Calculated properties

Crystal; Symmetry; Functional; Result
Cr3S5Tl; C2/m, #12; r2SCAN; single-crystal elastic constant C46 -1.1 GPa
Ag8AlZn2; C2/m, #12; r2SCAN; "single-crystal elastic constant C44 49.4 GPa; single-crystal elastic constant C55 16.1 GPa; single-crystal elastic constant C66 50.3 GPa; single-crystal elastic constant C15 -15.2 GPa; single-crystal elastic constant C25 1.4 GPa; single-crystal elastic constant C35 11.1 GPa"
AuGeP3Si; Cm, #8; r2SCAN; "single-crystal elastic constant C44 52.5 GPa; single-crystal elastic constant C55 55.5 GPa; single-crystal elastic constant C66 31.1 GPa; single-crystal elastic constant C15 4.1 GPa; single-crystal elastic constant C25 -13.1 GPa; single-crystal elastic constant C35 16.8 GPa"
AuClF3P; Pnma, #62; r2SCAN+rVV10; "single-crystal elastic constant C11 26.4 GPa; single-crystal elastic constant C12 14.4 GPa; single-crystal elastic constant C13 6.5 GPa; single-crystal elastic constant C22 23.5 GPa; single-crystal elastic constant C23 8.2 GPa; single-crystal elastic constant C33 28.9 GPa"
Al3MgY6; P21/m, #11; r2SCAN; single-crystal elastic constant C46 20.8 GPa
C20H18F4N2NiO6; P-1, #2; r2SCAN+rVV10; "single-crystal elastic constant C45 -7.5 GPa; single-crystal elastic constant C46 -7.8 GPa; single-crystal elastic constant C56 5.9 GPa"
AlCa2MnO6; P21/c, #14; r2SCAN+U; single-crystal elastic constant C46 2.1 GPa
V(PO4)F; P-1; r2SCAN+U; "single-crystal elastic constant C24 -2.0 GPa; single-crystal elastic constant C25 -11.6 GPa; single-crystal elastic constant C26 -10.6 GPa; single-crystal elastic constant C34 22.7 GPa; single-crystal elastic constant C35 -5.0 GPa; single-crystal elastic constant C36 10.3 GPa"
In9La3Pd2; Immm, #71; r2SCAN; "single-crystal elastic constant C44 41.9 GPa; single-crystal elastic constant C55 47.6 GPa; single-crystal elastic constant C66 26.4 GPa"
In5S5Cl; P21/m; r2SCAN; single-crystal elastic constant C46 -1.2 GPa
C3H4LiN7O; P-1; r2SCAN+rVV10; "single-crystal elastic constant C44 17.4 GPa; single-crystal elastic constant C55 4.2 GPa; single-crystal elastic constant C66 10.1 GPa; single-crystal elastic constant C14 -1.0 GPa; single-crystal elastic constant C15 0.7 GPa; single-crystal elastic constant C16 -1.2 GPa"
CaAu2ZnAl; I-4m2; r2SCAN; "single-crystal elastic constant C11 80.4 GPa; single-crystal elastic constant C12 75.9 GPa; single-crystal elastic constant C13 80.6 GPa; single-crystal elastic constant C33 129 GPa; single-crystal elastic constant C44 27.6 GPa; single-crystal elastic constant C66 23.0 GPa"
YRh4Si2; Pnma; r2SCAN; "single-crystal elastic constant C11 298 GPa; single-crystal elastic constant C12 155 GPa; single-crystal elastic constant C13 146 GPa; single-crystal elastic constant C22 298 GPa; single-crystal elastic constant C23 159 GPa; single-crystal elastic constant C33 252 GPa"
CaCrO8P2Sr; P-1, #2; r2SCAN+U; "single-crystal elastic constant C44 49.2 GPa; single-crystal elastic constant C55 38.3 GPa; single-crystal elastic constant C66 28.2 GPa; single-crystal elastic constant C14 5.4 GPa; single-crystal elastic constant C15 17.8 GPa; single-crystal elastic constant C16 8.0 GPa"
YFe3Co2; P6/mmm; r2SCAN; "single-crystal elastic constant C11 198 GPa; single-crystal elastic constant C12 93.3 GPa; single-crystal elastic constant C13 99.1 GPa; single-crystal elastic constant C33 274 GPa; single-crystal elastic constant C44 74.5 GPa"
CaMnNiAs2; I-4m2; r2SCAN; "single-crystal elastic constant C11 135 GPa; single-crystal elastic constant C12 38.3 GPa; single-crystal elastic constant C13 49.8 GPa; single-crystal elastic constant C33 50.4 GPa; single-crystal elastic constant C44 21.7 GPa; single-crystal elastic constant C66 30.6 GPa"
GaPd2SiY; P4/nmm, #129; r2SCAN; "single-crystal elastic constant C11 179 GPa; single-crystal elastic constant C12 92.8 GPa; single-crystal elastic constant C13 115 GPa; single-crystal elastic constant C33 180 GPa; single-crystal elastic constant C44 54.1 GPa; single-crystal elastic constant C66 38.2 GPa"
aluminum antimonate; I41md, #109; r2SCAN; "single-crystal elastic constant C11 463 GPa; single-crystal elastic constant C12 18.0 GPa; single-crystal elastic constant C13 143 GPa; single-crystal elastic constant C33 491 GPa; single-crystal elastic constant C44 139 GPa; single-crystal elastic constant C66 62.8 GPa"
CEr2Fe2Si2; C2/m, #12; r2SCAN; single-crystal elastic constant C46 -0.7 GPa
C12H8FeMoN2O4; P21/m, #11; r2SCAN+rVV10; single-crystal elastic constant C46 2.6 GPa
AlPtSr; Pbcm, #57; r2SCAN; "single-crystal elastic constant C44 58.1 GPa; single-crystal elastic constant C55 28.5 GPa; single-crystal elastic constant C66 20.2 GPa"
NbS8VW2; Pmm2, #25; r2SCAN+rVV10; "single-crystal elastic constant C11 220 GPa; single-crystal elastic constant C12 9.1 GPa; single-crystal elastic constant C13 55.7 GPa; single-crystal elastic constant C22 53.0 GPa; single-crystal elastic constant C23 9.6 GPa; single-crystal elastic constant C33 215 GPa"
As4SiSr4; P42/nmc, #137; r2SCAN+rVV10; "single-crystal elastic constant C11 85.9 GPa; single-crystal elastic constant C12 36.8 GPa; single-crystal elastic constant C13 24.7 GPa; single-crystal elastic constant C33 87.9 GPa; single-crystal elastic constant C44 25.8 GPa; single-crystal elastic constant C66 42.9 GPa"
CoO4Sb; Cmmm, #65; r2SCAN+U; "single-crystal elastic constant C11 555 GPa; single-crystal elastic constant C12 22.9 GPa; single-crystal elastic constant C13 133 GPa; single-crystal elastic constant C22 460 GPa; single-crystal elastic constant C23 159 GPa; single-crystal elastic constant C33 533 GPa"
CsLiS3Zr; Cmcm, #63; r2SCAN; "single-crystal elastic constant C44 19.4 GPa; single-crystal elastic constant C55 36.1 GPa; single-crystal elastic constant C66 15.4 GPa"
In2N2Sr; P63/mmc, #194; r2SCAN; "single-crystal elastic constant C11 192 GPa; single-crystal elastic constant C12 52.0 GPa; single-crystal elastic constant C13 43.4 GPa; single-crystal elastic constant C33 229 GPa; single-crystal elastic constant C44 48.1 GPa"
GaO8Sr4Ta; Cmmm, #65; r2SCAN; "single-crystal elastic constant C11 226 GPa; single-crystal elastic constant C12 93.3 GPa; single-crystal elastic constant C13 69.4 GPa; single-crystal elastic constant C22 244 GPa; single-crystal elastic constant C23 91.7 GPa; single-crystal elastic constant C33 225 GPa"
Ca4Pd3Cu; Pmm2; r2SCAN; "single-crystal elastic constant C11 65.8 GPa; single-crystal elastic constant C12 41.3 GPa; single-crystal elastic constant C13 31.7 GPa; single-crystal elastic constant C22 76.3 GPa; single-crystal elastic constant C23 43.0 GPa; single-crystal elastic constant C33 76.5 GPa"
Ti4NbC4; I4/m; r2SCAN; "single-crystal elastic constant C11 455 GPa; single-crystal elastic constant C12 89.9 GPa; single-crystal elastic constant C13 111 GPa; single-crystal elastic constant C33 464 GPa; single-crystal elastic constant C44 139 GPa; single-crystal elastic constant C66 168 GPa"
Ca2O6WZn; C2/m, #12; r2SCAN; "single-crystal elastic constant C44 56.1 GPa; single-crystal elastic constant C55 62.3 GPa; single-crystal elastic constant C66 51.2 GPa; single-crystal elastic constant C15 -22.6 GPa; single-crystal elastic constant C25 -2.6 GPa; single-crystal elastic constant C35 -24.8 GPa"
AlGa4Ni; I4/mcm, #140; r2SCAN; "single-crystal elastic constant C11 181 GPa; single-crystal elastic constant C12 36.8 GPa; single-crystal elastic constant C13 58.5 GPa; single-crystal elastic constant C33 218 GPa; single-crystal elastic constant C44 50.8 GPa; single-crystal elastic constant C66 55.5 GPa"
Hf2Co2Zn; Immm; r2SCAN; "single-crystal elastic constant C11 218 GPa; single-crystal elastic constant C12 114 GPa; single-crystal elastic constant C13 126 GPa; single-crystal elastic constant C22 271 GPa; single-crystal elastic constant C23 85.7 GPa; single-crystal elastic constant C33 251 GPa"